crystal, space group, system, functional, remark, result
Si, Fd-3m, "nitrogen interstitial at the 30° Shockley partial, Burgers vector 1/6⟨112⟩, line along ⟨110⟩, glide plane (111), core structure: glide set, with its core atoms paired along the line, one defect per 15.4 Å of line", r2SCAN meta-GGA, -, "nearest-neighbor distance of N at the dislocation core, charge state 0 1.74 Å; Loewdin partial charge of the nitrogen atom at the dislocation core, for overall defect charge 0 -0.93 e; m_Hirshfeld(N) at the dislocation core, q = 0 0.03 Bohr magnetons; core-centre distance of the minimum-energy site, charge 0 0.8 Å; excess Voronoi cell volume in the defect-free core at its preferred segregation site (charge state 0) 1.3 %"
the reaction IrHF5* → IrF5* + H* on Ir(111), -, -, rev-vdW-DF2, -, "r(Ir···H) of the scissile bond in the transition structure 2.07 Å; ν_imag of the transition state (magnitude, slab frozen) 518 cm-1; net Bader charge of the adsorbate at the transition state -0.92 e; zero-point energy correction to the forward activation energy -0.08 eV"
COOH* on Mo(110), -, -, RPBE//rev-vdW-DF2, the same calculation in rev-vdW-DF2 missed its lab check, "E_form (ref. H2O(g), CH4(g), H2(g)) 1.54 eV"
a-InGaZnO (In:Ga:Zn = 2:2:1), -, "In atom (bonded to 5 O; 3.89 Å from the defect) at interstitial H (charge -1; as H on metal; nearest metals In at 1.8 Å, Ga at 1.9 Å, Zn at 3.3 Å, In at 3.4 Å and In at 3.4 Å)", r2SCAN meta-GGA, "such values missed their lab check, which had only other elements; a learned potential made the glass; usually not the lowest form at this charge; includes a lasting rearrangement of the glass", C_Q(¹¹⁵In) 152 MHz; EFG asymmetry parameter η 0.50
Ru(0001) with a quarter monolayer of atomic oxygen adsorbed at hcp hollows in a (2×2) arrangement, -, "S atom (in F3S, which has no bond to the surface; bonded to 3 F) of reacted SF6 (split into F3S (with no bond to the surface) and 3 × F (on Ru)), coverage 0.99 per nm²", RPBE ΔSCF on r2SCAN+rVV10 geometries, "not checked against measurements; other products may be lower; a charge-transfer final state, so the main line may lie higher", "S 2p3/2 binding energy shift relative to S bonded to 6 F in gas-phase SF6, with the work function of the adsorbate-free surface added -6.34 eV"
reaction Mo(N(CH3)2)3* → Mo(N(CH3)2)2* + N(CH3)2* on Mo/N-terminated β-Mo2N(001), -, -, optB88-vdW//rev-vdW-DF2, the same calculation in rev-vdW-DF2 missed its lab check; the program warned about an electronic state, activation energy (E_a) relative to the adsorbed reactant state 0.88 eV
"indium gallium oxide (amorphous, 1 In per 5 Ga)", -, "O atom (bonded to 3 Ga; 3.66 Å from the defect) at interstitial H (charge -1; as a hydroxyl; nearest metals Ga at 2.5 Å, In at 2.6 Å, Ga at 2.7 Å, Ga at 3.0 Å and Ga at 3.1 Å)", HSE06 on r2SCAN geometries, "such values missed their lab check; a learned potential made the glass; metals trap two of the electrons, and in HSE06 such forms are almost never as stable as charge +1", nuclear quadrupole coupling constant C_Q of ¹⁷O 4.56 MHz
"O-deficient site (V_O) with 2 F added, close to the a-HfO2/a-InGa3Zn2O8 interface", -, 0.1 Å into the amorphous HfO2 from interface 2, HSE06 hybrid DFT, one site in one model, "total spin magnetization in charge state +1 1 Bohr magnetons; Hirshfeld spin moment of the O atom carrying the most spin, charge state +1 0.71 Bohr magnetons"
CsCu4Se3, P4/mmm, r2SCAN structure, LAK, -, Sharvin conductance per unit area through the (001) plane 0.0766 ×10¹⁵ S/m²; Sharvin conductance per unit area through the (100) plane 0.273 ×10¹⁵ S/m²; Sharvin conductance per unit area through the (110) plane 0.263 ×10¹⁵ S/m²; Sharvin conductance per unit area through the (101) plane 0.261 ×10¹⁵ S/m²; Sharvin conductance per unit area through the (111) plane 0.257 ×10¹⁵ S/m²
gallium silicate model compound Si(OH)3-OGa(OH)2(H2O) undergoing Si–O cleavage by HF in aqueous medium, -, "3 further explicit waters, etchant at 1 mol/L, associative path", ωB97M-V/SMD//B3LYP-D4, "this method missed its lab check; includes the metal's uptake of water; the metal may hold too few waters; forms with a further bridge, which can be much lower, were left out", "ΔE_elec of the reactant complex vs. separated reactants -80.3 kJ mol⁻¹; electronic energy of the first transition state (Si-F bond formation) relative to the separated reactants -59.5 kJ mol⁻¹; E_el(INT1, adduct) − E_el(separated reactants) -64.1 kJ mol⁻¹; ΔE_elec of transition state TS2 (2-fold H transfer) vs. separated reactants -30.8 kJ mol⁻¹; ΔE_el(separated reactants → adduct IM2) -78.1 kJ mol⁻¹; electronic energy of the third saddle point (Si-O breaking) relative to the separated-reactant limit -54.2 kJ mol⁻¹"
ZnInGaO4, R3m, "Ti_In, ordered model, charge +1, no free-carrier scattering, 1e20 defects/cm³, averaged over directions", r2SCAN + T-matrix and Boltzmann transport, "this method missed its lab check on dopants that give free carriers; the change in the bonds probably reaches beyond the atoms calculated; the real, disordered material conducts heat much less well", LTC at 300 K with the defect modelled solely by its mass difference ΔM 23.6 W/(m K)
"gallium zinc oxide (amorphous, 1 Ga per 2 Zn)", -, "Zn atom (bonded to 4 O; 3.13 Å from the defect) at an O vacancy (charge +2; the missing O was bonded to 2 Ga and 2 Zn; nearest metals Zn at 1.6 Å, Zn at 2.1 Å, Ga at 2.4 Å, Ga at 2.9 Å and Zn at 3.1 Å)", r2SCAN meta-GGA, "not checked against measurements; a learned potential made the glass; includes a lasting rearrangement of the glass; without the cell's charged background, about 0.2 eV higher per unit of positive charge; with the core hole its sign may differ", "initial-state contribution to the Zn 1s binding energy shift from the average over Zn atoms in the defect-free film 0.23 eV; Zn 1s BE shift (initial state only, same atom, defective minus pristine) -0.05 eV"
Br⁻ + SeBr2⁺ ion-pair channel of gas-phase SeBr3 under electron impact, -, -, r2SCAN-D4//ωB97X-D3(BJ), not checked against measurements, thermochemical threshold E_th(0 K) 6.53 eV
gaseous Ru(CH2CHCHCH2)(SiH3)2(CO)2, -, -, ωB97X-D3(BJ), -, molecular dipole moment 3.94 D
otherwise hydrogen-terminated Ge(110) surface, -, "band of the antisymmetric deformation of CH3 bonded to Si (2 modes per cell) at the reacting site after the step SiH3CH3(g) → SiH2CH3* + H* (at two bonded surface atoms (bare Ge and bare Ge)), 1.4 nm² cell", rev-vdW-DF2, the product may have lower forms, intensity-weighted ⟨ν̃_harm⟩ 1401 cm-1
addition channel of the gas-phase MoOCl4 + HCl reaction leading to Mo(OH)Cl5, -, -, ωB97X-D3(BJ), -, "entropy of activation at 298 K with respect to the free reactants (singlet channel, 1 bar standard state) -143.4 J/(mol K); ΔZPVE from the separated reactants to the singlet TS 0.1 kJ mol⁻¹"
the gas-phase ion-pair formation e⁻ + MoCl4I → MoCl3I⁺ + Cl⁻ + e⁻, -, -, PBE0-D3(BJ)//ωB97X-D3(BJ), not checked against measurements, thermochemical threshold E_th(0 K) 6.89 eV
gas-phase dissociative electron attachment e⁻ + WO2(NEtMe)2 → WO2(NEtMe) + NEtMe⁻, -, -, B2GP-PLYP-D3(BJ)//ωB97X-D3(BJ), not checked against measurements, thermochemical threshold E_th(0 K) 3.46 eV
"In-doped SiGe (F-43m, 8.7×10²⁰ cm⁻³, 3.7% of Ge sites substituted)", -, "ordered alloy, periodic array of neutral dopants, at the undoped r2SCAN lattice, no spin-orbit coupling", TASK on r2SCAN geometries, not checked against measurements, "shift of the valence band maximum on doping, referenced to the host atomic cores 0.246 eV; Bloch spectral weight of the VB edge 84 %; In-projected weight of the valence-band edge 8.6 %; change in CBM energy due to doping, with the host atom cores as reference 0.065 eV; spectral weight retained by the conduction band edge 97 %; In-projected weight of the conduction-band edge 1.3 %"
gaseous ZnHBr, -, -, PBE0-D3(BJ), -, dipole moment μ 1.54 D; highest occupied molecular orbital (HOMO) energy -8.37 eV; calculated ΔE_HOMO-LUMO 7.66 eV; E_ZPVE 19.2 kJ mol⁻¹; standard molar entropy at 298 K 256 J/(mol K); wavenumber of the strongest IR-active mode in the harmonic approximation 441 cm-1
gas-phase negative ion formation via e⁻ + HfF4 → HfF3⁻ + F, -, -, B2GP-PLYP-D3(BJ)//ωB97X-D3(BJ), not checked against measurements, thermochemical threshold E_th(0 K) 5.69 eV
gaseous P(OH)3, -, name: trihydroxyphosphine, CCSD(T)//ωB97X-D3(BJ), not checked against measurements, first vertical ionization energy 10.00 eV; adiabatic ionisation potential (AIP) 8.90 eV; EA_ad (anion is a loosely bound fragment complex) 0.11 eV; vertical detachment energy of the anion (weakly bound fragments) 0.98 eV
"hydroxylated (-111) surface of monoclinic ZrO2, with 4.5 bridging OH groups per nm²", -, "reaction [C5H13O2Si]* + Hf(NMe2)4 → NMe2* + [C5H13O2Si]Hf(NMe2)3* (Hf(NMe2)4 = tetrakis(dimethylamido)hafnium) at a full inhibitor layer of trimethoxy(propyl)silane (bound by Si(nPr)(OMe)3 + H* → SiC5H13O2* + CH4O; 2.3 per nm²), 1.33 nm² cell, gas at 10 Pa", transition-state theory on HSE06-D3(BJ)//r2SCAN+rVV10, "not checked against measurements; from a constrained structure, not a true saddle; with estimated vibrations", "log10 k_fwd (k_fwd in s⁻¹, adsorbed reactant) at 250 °C -32.2"
CCl2Br → CCl2 + Br (gas phase), -, -, PBE0-D3(BJ)//ωB97X-D3(BJ), not checked against measurements, energy required to break the bond at T = 0 K 2.46 eV
"breaking of the Ge-O bond in a cluster model of SiGe, GeH2(SiH3)-OH, on reaction with F⁻ in the aqueous phase", -, "3 further explicit waters, etchant at 1 mol/L, associative path", ωB97M-V/SMD//B3LYP-D4, "this method missed its lab check; rough, as its top isn't a saddle", Gibbs free energy barrier at 25 °C (largest rise from the reactants or any preceding minimum) 84.1 kJ mol⁻¹; decadic logarithm of the Eyring–Polanyi rate per bond in s⁻¹ at 25 °C with etchant at 1 mol dm⁻³ -1.9; base-10 logarithm of the second-order rate constant per bond in L/(mol·s) from the Eyring equation at 25 °C and infinite dilution -1.9
amorphous form of Ga2O3, -, "O atom (bonded to 3 Ga; 3.72 Å from the defect) at interstitial H (charge -1; as H on metal; nearest metals Ga at 1.5 Å, Ga at 2.9 Å, Ga at 2.9 Å, Ga at 3.0 Å and Ga at 3.0 Å)", r2SCAN meta-GGA, "not checked against measurements; a learned potential made the glass; usually not the lowest form at this charge; includes a lasting rearrangement of the glass; without the cell's charged background, about 0.2 eV higher per unit of positive charge; with the core hole its sign may differ", "initial-state contribution to the O 1s binding energy shift from the average over O atoms in the defect-free film -0.10 eV; O 1s BE shift (initial state only, same atom, defective minus pristine) 0.08 eV"
C14 ReBe2, -, "(0001) top surface, current in that plane and perpendicular to [11-20], single crystal with fully diffuse surfaces", r2SCAN + a Boltzmann size-effect model, not checked against measurements; its bulk resistivity comes from a calculation that missed its lab check, electrical resistivity at T = 295 K for a square cross-section interconnect line with 5 nm width 37.7 uOhm cm; electrical resistivity at T = 295 K for a square cross-section interconnect line with 10 nm width 27.2 uOhm cm; electrical resistivity at T = 295 K for a square cross-section interconnect line with 20 nm width 22.0 uOhm cm
"Rh adatom on Rh(111), ε_biax = +3%", -, -, transition-state theory on PBEsol, not checked against measurements; functionals disagree on its spin, hopping rate per path in the easiest direction at 25 °C 5.9e+06 s⁻¹; hopping rate per path in the easiest direction at 100 °C 8.6e+07 s⁻¹; hopping rate per path in the easiest direction at 250 °C 1.8e+09 s⁻¹; hopping rate per path in the easiest direction at 400 °C 9.7e+09 s⁻¹
otherwise clean silicon (001)-(2×1) surface whose top atomic layer is germanium, -, "reaction SiH2Cl* → SiHCl* + H* (decomposition of an adsorbed fragment; the group's H moves to a surface Ge atom that is three or more bonds from its site, and its Si atom bonds to a surface Ge atom that is three or more bonds from its site) at the two atoms of one dimer (Ge-SiH2Cl and Ge-Cl), 2.36 nm² cell", HSE06-D3(BJ)//r2SCAN+rVV10, "not checked against measurements; a state with two lone dangling bonds may have a lower, spin-polarized form; other bonds change too", reaction energy (negative = exothermic) 1.35 eV
gas-phase electron-impact dissociative ionization POF + e⁻ → F⁺ + PO + 2e⁻, -, -, PBE0-D3(BJ)//ωB97X-D3(BJ), not checked against measurements, thermochemical threshold E_th(0 K) 22.91 eV
"amorphous Si2N2O surface model with NH2, OH and NH groups at respective areal densities of 1.7, 3.4 and 3.4 nm⁻²", -, "reaction O-[C3H9Si]* + MoCl5 → O-MoCl4* + [C3H9Si]Cl at a full inhibitor layer of (dimethylamino)trimethylsilane (bound by SiMe3(NMe2) + H* → SiC3H9* + C2H7N; 2.5 per nm²), 1.18 nm² cell, gas at 10 Pa", transition-state theory on optB88-vdW//r2SCAN+rVV10, "not checked against measurements; from a constrained structure, not a true saddle; its edge-sharing tetrahedra may be unusually reactive; one patch of a glass that a learned potential made; the slab has a lower form; with estimated vibrations", "log10 k_fwd (k_fwd in s⁻¹, adsorbed reactant) at 400 °C -5.2"
gaseous TeHEt, -, name: ethylhydridotellurium, ωB97M-V//ωB97X-D3(BJ), not checked against measurements, first vertical ionization energy 8.24 eV; adiabatic ionisation potential (AIP) 8.21 eV; EA_ad (anion is a loosely bound fragment complex) 0.02 eV; vertical detachment energy of the anion (weakly bound fragments) 2.09 eV